## arsenopyrite-type RuSbTe, hole carriers
HSE06 + spin-orbit coupling results
thermopower at 600 K for a doping level of 1e+18 cm⁻³: 618 μV/K
thermopower at 600 K for a doping level of 1e+19 cm⁻³: 421 μV/K
thermopower at 600 K for a doping level of 1e+20 cm⁻³: 238 μV/K
thermopower at 600 K for a doping level of 1e+21 cm⁻³: 113 μV/K

## hexagonal Ta2Sr4O9 (P63/m, no. 176), conduction electrons
HSE06 + spin-orbit coupling results
thermopower at 600 K for a doping level of 1e+18 cm⁻³: -571 μV/K
thermopower at 600 K for a doping level of 1e+19 cm⁻³: -374 μV/K
thermopower at 600 K for a doping level of 1e+20 cm⁻³: -190 μV/K
thermopower at 600 K for a doping level of 1e+21 cm⁻³: -64 μV/K

## B1 CsH, conduction electrons
HSE06 + spin-orbit coupling results
thermopower at 600 K for a doping level of 1e+18 cm⁻³: -603 μV/K
thermopower at 600 K for a doping level of 1e+19 cm⁻³: -405 μV/K
thermopower at 600 K for a doping level of 1e+20 cm⁻³: -215 μV/K
thermopower at 600 K for a doping level of 1e+21 cm⁻³: -70 μV/K

## tetragonal AlCuTe2 (I-42d, no. 122), hole carriers
r2SCAN + spin-orbit coupling results
thermopower at 600 K for a doping level of 1e+18 cm⁻³: 570 μV/K
thermopower at 600 K for a doping level of 1e+19 cm⁻³: 374 μV/K
thermopower at 600 K for a doping level of 1e+20 cm⁻³: 194 μV/K
thermopower at 600 K for a doping level of 1e+21 cm⁻³: 79 μV/K

## orthorhombic ordered Mg0.5Cd0.5Te (Pmn21, no. 31), conduction electrons
HSE06 + spin-orbit coupling results
thermopower at 600 K for a doping level of 1e+18 cm⁻³: -349 μV/K
thermopower at 600 K for a doping level of 1e+19 cm⁻³: -166 μV/K
thermopower at 600 K for a doping level of 1e+20 cm⁻³: -53 μV/K

## trigonal WAlScO6 (P-31c, no. 163), conduction electrons
HSE06 + spin-orbit coupling results
thermopower at 600 K for a doping level of 1e+18 cm⁻³: -724 μV/K
thermopower at 600 K for a doping level of 1e+19 cm⁻³: -526 μV/K
thermopower at 600 K for a doping level of 1e+20 cm⁻³: -330 μV/K
thermopower at 600 K for a doping level of 1e+21 cm⁻³: -145 μV/K

## ilmenite-type TiSnO3 (R-3), holes
r2SCAN + spin-orbit coupling results
thermopower at 600 K for a doping level of 1e+18 cm⁻³: 484 μV/K
thermopower at 600 K for a doping level of 1e+19 cm⁻³: 289 μV/K
thermopower at 600 K for a doping level of 1e+20 cm⁻³: 119 μV/K

## monoclinic TeO3 (C2/m, no. 12), hole carriers
r2SCAN + spin-orbit coupling results
thermopower at 600 K for a doping level of 1e+18 cm⁻³: 846 μV/K
thermopower at 600 K for a doping level of 1e+19 cm⁻³: 648 μV/K
thermopower at 600 K for a doping level of 1e+20 cm⁻³: 450 μV/K
thermopower at 600 K for a doping level of 1e+21 cm⁻³: 257 μV/K

## tetragonal TiLi2F6 (P42/mnm, no. 136), conduction electrons
r2SCAN + spin-orbit coupling results
remark: The electrons are so heavy that they may hop rather than move in bands, which the calculation assumes
thermopower at 600 K for a doping level of 1e+18 cm⁻³: -927 μV/K
thermopower at 600 K for a doping level of 1e+19 cm⁻³: -729 μV/K
thermopower at 600 K for a doping level of 1e+20 cm⁻³: -530 μV/K
thermopower at 600 K for a doping level of 1e+21 cm⁻³: -332 μV/K

## monoclinic C6H5O3PSn (Cc, no. 9), hole carriers
r2SCAN + spin-orbit coupling results
remark: The holes are so heavy that they may hop rather than move in bands, which the calculation assumes
thermopower at 600 K for a doping level of 1e+18 cm⁻³: 778 μV/K
thermopower at 600 K for a doping level of 1e+19 cm⁻³: 580 μV/K
thermopower at 600 K for a doping level of 1e+20 cm⁻³: 381 μV/K
thermopower at 600 K for a doping level of 1e+21 cm⁻³: 182 μV/K

## Ag2HgSiTeS3 (Cm), holes
HSE06 + spin-orbit coupling results
thermopower at 600 K for a doping level of 1e+18 cm⁻³: 645 μV/K
thermopower at 600 K for a doping level of 1e+19 cm⁻³: 447 μV/K
thermopower at 600 K for a doping level of 1e+20 cm⁻³: 254 μV/K
thermopower at 600 K for a doping level of 1e+21 cm⁻³: 89 μV/K

## orthorhombic ordered Mg0.25Zn0.75O (Pmn21, no. 31), hole carriers
HSE06 + spin-orbit coupling results
thermopower at 600 K for a doping level of 1e+18 cm⁻³: 782 μV/K
thermopower at 600 K for a doping level of 1e+19 cm⁻³: 584 μV/K
thermopower at 600 K for a doping level of 1e+20 cm⁻³: 387 μV/K
thermopower at 600 K for a doping level of 1e+21 cm⁻³: 198 μV/K